* Be/Si co-doped rocksalt GaN with 8.33% Be and 8.33% Si on the cation sites, stress-free, one quasi-random Ga40Be4Si4N48 cell: HSE06 on r2SCAN+rVV10 geometries (remark: not checked against measurements) valence band offset relative to the wurtzite phase (anion-aligned) -0.06 eV, LUMO level relative to the wurtzite phase's LUMO, aligned at the anions -1.09 eV
* amorphous multicomponent oxide with In, Ga and Zn cations in a mole ratio of 2:1:2, O atom (bonded to 3 In and 1 Zn; 3.31 Å from the defect) at interstitial H (charge -1; as H on metal; nearest metals Zn at 1.6 Å, In at 1.9 Å, Ga at 3.4 Å, Zn at 3.5 Å and Zn at 3.5 Å): HSE06 on r2SCAN geometries (remark: such values missed their lab check; a learned potential made the glass; usually not the lowest form at this charge) C_Q (e²qQ/h) of ¹⁷O -2.89 MHz
* adsorbate-free Ir(111), recoil ejection of Ir from the surface, kick 25° from the outward normal at a random open azimuth to the Ir atom, which has 9 Ir-Ir bonds to the surface and is outermost, 0.76 nm² cell at 0 K, one trajectory after a recoil of 12.25 eV: r2SCAN molecular dynamics height gained by the iridium atom after 18.33 fs 0.57 Å, height gained by the iridium atom after 34.98 fs 1.06 Å, height gained by the iridium atom after 52.63 fs 1.55 Å, height gained by the iridium atom after 71.57 fs 2.03 Å, height gained by the iridium atom after 95.93 fs 2.55 Å, height gained by the iridium atom after 123.13 fs 3.03 Å
* clean NiAl(110) surface, ordered monolayer of the phosphonic acid C6H2F5O3P (R-PO(OH)2 → RPO3H* + ½ H2, R = pentafluorophenyl), 3.46 molecules per nm², 2 per cell: rev-vdW-DF2 (remark: not checked against measurements) monolayer formation energy per molecule from the uncoated substrate and the vapor (negative values favorable) -2.49 eV, areal reaction energy ΔE/A (uncoated surface and gas as reference, ΔE < 0 favorable) -8.6 eV/nm², bare-substrate work function 4.91 eV
* intermediate of the gas-phase reaction Al(CH3CH(CH3)O)(CH3)2 + Si(OH)3(Si(OH)3) → Al(CH3CH(CH3)O)(Si(OH)3)(CH3) + Si(OH)3(CH3), singlet, whose only reacting bonds are the old Si-Si and the new Si-C; second reactant: a molecular model of an oxygen vacancy, which is an Si-Si bond; surface modeled: silica: ωB97X-D3(BJ) entropy difference ΔS vs. free reactants (298 K, 1 bar) -236.3 J/(mol K), Al···O separation in the shorter of the additional bonds joining the reactants 1.83 Å, Al–O Mayer bond order (shorter extra bond linking the reactants) 0.73, Al–O bond length for the longer additional bond between the two reactants 1.86 Å, bond order (Mayer) of the longer extra aluminum–oxygen bond joining the two reactants 0.61, Hirshfeld group charge Q of the atoms originating from the first reactant 0.01 e
* anatase titanium dioxide (#141), Y incorporated on the Ti sublattice next to N incorporated on the O sublattice, charge -1, spin 1/2, about C2v symmetry, nucleus: O with 3 Ti at 1.84 to 2.01 Å, 3.91 Å from the atom with the most spin, mean of 2 alike: PBEsol on HSE06 geometries (remark: this charge is never the stable one) isotropic hyperfine parameter a for ¹⁷O 1.91 MHz, uniaxial hyperfine constant b of the oxygen-17 nucleus (A∥ = a + 2b) 0.15 MHz, nuclear quadrupole coupling constant of ¹⁷O -0.39 MHz, atomic spin population (Voronoi partitioning) -0.001 electrons
* bare Mo(110), C atom (in C10H9Ni; bonded to H, 2 C and Ni; one of 4 alike) of reacted NiCp2 (split into C10H9Ni (on Mo) and H (on Mo)), coverage 0.89 per nm²: PBEsol ΔSCF on r2SCAN+rVV10 geometries (remark: not checked against measurements; other products may be lower) XPS chemical shift of C 1s vs. C bonded to 4 H in CH₄(g) (adsorbate-free surface work function added) -1.86 eV
* ZrC (Fm-3m), Re migration by the vacancy mechanism, on Zr's site, paired with a vacancy of Zr: r2SCAN meta-GGA (remark: not checked against measurements; a lower path may be missing; activation energies built on it missed their lab check) 3D migration barrier 5.29 eV, highest transition-state energy among the impurity hops, referenced to the ground-state impurity–vacancy complex 5.29 eV
* ceria (CeO₂) (#225), Ba incorporated on the Ce sublattice, in the growth that favours it most, with chemical potentials relative to the elements of -4.87 eV for Ba and -8.97 eV for Ce: r2SCAN with HSE06 band edges (remark: not checked against measurements) E_form at the VBM (q = +1) 2.84 eV
* GaP (F-43m) with Zn on 6.25% of the Ga sites (1.5×10²¹ cm⁻³), periodic array of neutral dopants, at the undoped r2SCAN lattice: r2SCAN meta-GGA (remark: not checked against measurements) difference in Fermi level depth in the valence band (with SOC minus without, undoped host, rigid bands, equal hole count) 0.027 eV
* decomposition of CHOH* into COH* and H* over the Mo/Si-terminated (110) facet of MoSi₂ in its tetragonal phase: rev-vdW-DF2 (remark: not checked against measurements) reaction energy with each species adsorbed separately -0.38 eV
* CH₃CH₂O* on Ru(0001) at an acac precoverage of 2.5 nm⁻², 1.59 nm² cell, acac: acetylacetonate: rev-vdW-DF2 (remark: an adsorbed state may be short-lived) shortest O–Ru bond length between adsorbate and surface 2.12 Å, d_max(C-H) within the adsorbate 1.11 Å, C-C bond length of the adsorbed species 1.52 Å, C-O bond length of the adsorbed species 1.44 Å